Fe4PdNi7 (P-1, triclinic) by HSE12s => DOS near EF (about ±0.4 eV) 0.236 states/eV per atom, spin polarisation of the electronic states near the Fermi level -14.68 %, largest local magnetic moment (spin contribution) 3.361 μB
SnTiNb2S8 (C2, monoclinic), free-standing 2D crystal, number of layers: 1 by r2SCAN+D3(BJ) => E_vac − EF 5.6 eV
(010) AlCu surface (P21/m, monoclinic), 6.0 Å thick layer by PBEsol (remark: doubtful) => E_vac − EF 4.7 eV
BaMg, slab model of the (101) surface, roughly 12 Å in thickness, outermost Ba sites occupied by Sr by HSEsol+SOC => computed band gap 0.0 eV
(110) VPd surface (Pnma, orthorhombic), 9.8 Å thick layer by PBEsol (remark: doubtful) => E_vac − EF 4.3 eV
(110) BaPdS2 surface (Cmcm, orthorhombic), 17.0 Å thick layer by r2SCAN+rVV10 => electron affinity 2.9 eV
La3Sb (Pm-3m) by r2SCAN => unit cell dimension a 5.003 Å
VNi6Si (P4/mmm, tetragonal) by HSE06 => G_VRH 105.2 GPa, Hill Young's modulus EH 274.6 GPa, elastic stiffness constant C11 336.1 GPa, elastic stiffness constant C12 179.1 GPa, elastic stiffness constant C13 191.1 GPa, elastic stiffness constant C33 324.8 GPa